Computed values

| compound | space group | method | remark | result |
|---|---|---|---|---|
| GaVMo3S8 | R3m | r²SCAN | has imaginary modes | most imaginary phonon frequency -37 cm⁻¹; phonon cutoff frequency 489 cm⁻¹ |
| orthorhombic Ca3MgO4 | Pmmm, #47 | r²SCAN | has imaginary modes | most imaginary phonon frequency -104 cm⁻¹; phonon cutoff frequency 614 cm⁻¹; maximum longitudinal phonon frequency at the Gamma point 614 cm⁻¹ |
| Na5MoO4N | Cmcm | r²SCAN | has imaginary modes | most imaginary phonon frequency -40 cm⁻¹; phonon cutoff frequency 987 cm⁻¹; maximum longitudinal phonon frequency at the Gamma point 987 cm⁻¹ |
| cubic strontium stannate | - | r²SCAN | has imaginary modes | most imaginary phonon frequency -169 cm⁻¹; phonon cutoff frequency 831 cm⁻¹; maximum longitudinal phonon frequency at the Gamma point 796 cm⁻¹ |
| tetragonal Mg6NiCrO8 | P4/mmm, #123 | r2SCAN+U | has imaginary modes | most imaginary phonon frequency -364 cm⁻¹ |
| orthorhombic barium peroxide (BaO2) | Cmce, #64 | r²SCAN | has imaginary modes | most imaginary phonon frequency -45 cm⁻¹; phonon cutoff frequency 886 cm⁻¹ |
| Ag4SeS | I41md | r2SCAN+rVV10 | has imaginary modes | most imaginary phonon frequency -41 cm⁻¹; phonon cutoff frequency 366 cm⁻¹; maximum longitudinal phonon frequency at the Gamma point 366 cm⁻¹ |
| cubic V4SiTe8 | F-43m, #216 | r2SCAN+rVV10 | has imaginary modes | most imaginary phonon frequency -158 cm⁻¹; phonon cutoff frequency 303 cm⁻¹ |
| La3As2O7Cl | P42/mnm | r²SCAN | has imaginary modes | most imaginary phonon frequency -47 cm⁻¹; phonon cutoff frequency 798 cm⁻¹ |
| tetragonal Gd2Ni2O5 | P4/mmm, #123 | r2SCAN+U | has imaginary modes | most imaginary phonon frequency -231 cm⁻¹; phonon cutoff frequency 751 cm⁻¹; maximum longitudinal phonon frequency at the Gamma point 730 cm⁻¹ |
| orthorhombic SrLuCuSe3 | Cmcm, #63 | r²SCAN | has imaginary modes | most imaginary phonon frequency -8 cm⁻¹; phonon cutoff frequency 206 cm⁻¹; maximum longitudinal phonon frequency at the Gamma point 206 cm⁻¹ |
| orthorhombic SrSe2 | Pnma, #62 | r2SCAN+rVV10 | has imaginary modes | most imaginary phonon frequency -29 cm⁻¹; phonon cutoff frequency 205 cm⁻¹ |
| monoclinic niobium pentoxide (Nb2O5) | C2, #5 | r²SCAN | has imaginary modes | most imaginary phonon frequency -149 cm⁻¹; phonon cutoff frequency 834 cm⁻¹; maximum longitudinal phonon frequency at the Gamma point 833 cm⁻¹ |
| monoclinic MgCrO(PO4) | C2/c, #15 | r2SCAN+U | has imaginary modes | most imaginary phonon frequency -89 cm⁻¹; phonon cutoff frequency 1136 cm⁻¹; maximum longitudinal phonon frequency at the Gamma point 1136 cm⁻¹ |
| tetragonal Y2MoSiO8 | I-4, #82 | r²SCAN | has imaginary modes | most imaginary phonon frequency -49 cm⁻¹; phonon cutoff frequency 943 cm⁻¹; maximum longitudinal phonon frequency at the Gamma point 943 cm⁻¹ |
| monoclinic Co3FeSe4 | Cm, #8 | r²SCAN | has imaginary modes | most imaginary phonon frequency -11 cm⁻¹ |
| monoclinic In2Sn2S5 | C2/m, #12 | r2SCAN+rVV10 | has imaginary modes | most imaginary phonon frequency -47 cm⁻¹; phonon cutoff frequency 385 cm⁻¹ |
| monoclinic Ca2ScCrO6 | P21/c, #14 | r2SCAN+U | has imaginary modes | most imaginary phonon frequency -101 cm⁻¹ |
| tetragonal Na2Bi5AuO11 | P4/mbm, #127 | r²SCAN | has imaginary modes | most imaginary phonon frequency -271 cm⁻¹; phonon cutoff frequency 977 cm⁻¹; maximum longitudinal phonon frequency at the Gamma point 977 cm⁻¹ |
| hexagonal SnAsSe3 | P63mc, #186 | r2SCAN+rVV10 | has imaginary modes | most imaginary phonon frequency -79 cm⁻¹; phonon cutoff frequency 227 cm⁻¹ |
| SrLaCuTe3 | Cmcm | r2SCAN+rVV10 | has imaginary modes | most imaginary phonon frequency -17 cm⁻¹; phonon cutoff frequency 175 cm⁻¹; maximum longitudinal phonon frequency at the Gamma point 175 cm⁻¹ |
| Pb5Zr3Ti2O15 | R3m | r²SCAN | has imaginary modes | most imaginary phonon frequency -42 cm⁻¹; phonon cutoff frequency 820 cm⁻¹ |
| In2O3 | Pnma | r²SCAN | has imaginary modes | most imaginary phonon frequency -133 cm⁻¹; phonon cutoff frequency 649 cm⁻¹; maximum longitudinal phonon frequency at the Gamma point 649 cm⁻¹ |
| orthorhombic LaBiRu2O7 | Imma, #74 | r²SCAN | has imaginary modes | most imaginary phonon frequency -56 cm⁻¹ |